DFT results

Pb2Ti3O8 (space group C2/m, monoclinic); DFT-HSE06; calculated band gap Eg: 2.9 eV